First-principles data

At the r2SCAN+SOC level, Pt substituting for Pd (next to 6 Au and 6 Pd) in Pd5Au6 [C2/m] (1 in 15) (remark: doubtful: it includes the strain energy of another functional's geometry) shows a substitution energy of 0.15 eV.

According to r2SCAN+D3(BJ), the point defect W_Nb (site 2 of 2) in TaNb2N3 (tantalum niobium nitride) [Imm2] (on 1 of 8 sublattice sites) has a substitution energy of 1.85 eV.

At the hybrid DFT (HSE06) level, the point defect Br_Se (site 2 of 3) in Pb6Se5Te [Pmmm] (on 1 of 20 sublattice sites) (remark: doubtful: differences from other cells or methods may come from unequal k-meshes, smearings or other settings) shows a substitution energy of 0.06 eV.

At the r2SCAN+rVV10 level, Ni substituting for Pt (4-fold site) in Ba2Pt3CuGe4 [C222] (1 in 9) shows a substitution energy of 0.99 eV.